Computed values

Compound	Case	Method	Remark	Result
reaction RuCl2(CO)3* → RuCl2(CO)2* + CO* on Ru/Si-terminated CsCl-type RuSi(110) precovered with 4.1 I per nm²	slab cell with a surface area of 0.97 nm²	optB88-vdW//rev-vdW-DF2	the same calculation in rev-vdW-DF2 missed its lab check on clean surfaces' barriers; it binds differently on the clean surface	ΔΔE_TS (covered − clean, each vs. gas phase) 2.29 eV
elementary step *Hf(NH3)F2 → *Hf(NH2)(HF)F on the Hf/N-terminated (100) surface of HfN	-	harmonic transition-state theory on rev-vdW-DF2	this method missed its lab check on barriers; the path's real top is probably higher; probably too high; only an estimate, as no saddle converged	log10 k_f(200 °C) in s⁻¹ -12.6; log10 k_f(300 °C) in s⁻¹ -7.9; log10 k_f(400 °C) in s⁻¹ -4.6; base-10 logarithm of the reverse reaction rate constant in s⁻¹ at 300 °C 4.8